Calculated properties

With GGA-PBEsol, we obtain for aluminum replacing zinc in ZnCuPdLa (space group R3m, no. 160) (1/8 substitution) a density of states within about 0.4 eV of the Fermi level of 0.606 states/eV per atom.
With HSE06, we obtain for a neutral copper monovacancy (8-fold site) in AlCu₂Ag (space group P4mm, no. 99) (supercell size: 32 atoms) a density of states within about 0.4 eV of the Fermi level of 0.230 states/eV per atom.
With HSE06, we obtain for a neutral Rh vacancy (next to 1 Al and 11 Rh) in Rh8Al (space group I4/mmm) (27-atom cell) a density of states within about 0.4 eV of the Fermi level of 0.994 states/eV per atom.
With GGA-PBEsol, we obtain for Sc₂LaNO₂ (space group P3̄m1, no. 164) a density of states within about 0.4 eV of the Fermi level of 0.257 states/eV per atom.
With HSE06, we obtain for Au3In2Sb (space group C2/m) (remark: doubtful) a density of states within about 0.4 eV of the Fermi level of 0.331 states/eV per atom.
With GGA-PBEsol, we obtain for a neutral gold monovacancy (14-fold site) in SnCuAu₄Mg₂ (space group R3̄m, no. 166) (supercell size: 32 atoms) a density of states within about 0.4 eV of the Fermi level of 0.292 states/eV per atom.
With MS0, we obtain for V substituting for W in W3Ru (space group Pm-3n) (1 in 24) a density of states within about 0.4 eV of the Fermi level of 0.916 states/eV per atom.
Calculations on a neutral platinum-on-niobium antisite (site 2 of 6) in PtRuNb₁₄ (space group Cmmm, no. 65) (supercell size: 32 atoms) with r2SCAN-L yield a density of states within about 0.4 eV of the Fermi level of 0.859 states/eV per atom.
With rMS-RPBEl, we obtain for Ti₂C (space group P3̄m1, no. 164) a density of states within about 0.4 eV of the Fermi level of 0.801 states/eV per atom.
Calculations on Nb₄MoTa₃Hf₄ (space group I4mm, no. 107) with LDA yield a density of states within about 0.4 eV of the Fermi level of 1.393 states/eV per atom.
With HSE06, we obtain for a neutral Zn-on-Ni antisite (site 1 of 2) in Ni6ZnSn (space group P-6m2) (24-atom cell) a density of states within about 0.4 eV of the Fermi level of 0.294 states/eV per atom and a largest spin moment on one atom of 0.789 μB.
With HSE06, we obtain for a neutral Co-on-Al antisite (site 1 of 7) in CoAl3 (space group P-1) (32-atom cell) a density of states within about 0.4 eV of the Fermi level of 0.181 states/eV per atom, a spin polarisation near the Fermi level of 2.39 %, a net spin moment of the cell of 3.906 μB and a largest spin moment on one atom of 1.794 μB.